Compound & Space group & System & Method & Remark & Result \\
\hline
MnFeNi14 & P4/mmm & - & r2SCAN & - & density of states within about 0.4 eV of the Fermi level 0.933 states/eV per atom; spin polarisation near the Fermi level -68.23 %; largest spin moment on one atom 3.596 μB \\
MgCu2V2O8 & C2/m & Nb substituting for V, 1 in 4 & PBEsol+DMFT & not the ground state & largest lasting moment of a d shell in the paramagnet 0.795 μB; largest instantaneous moment of a d shell 1.439 μB \\
Ti2ZrN3 & #164 & P replacing N (site 2 of 4), 1 in 24 & HSE06 & - & substitution energy 3.37 eV \\
Al4NiLaGe2 & #166 & neutral Ge vacancy, 32-atom cell, from the pure elements & HSE06 & doubtful: it includes the strain energy of another functional's geometry & formation energy 2.11 eV \\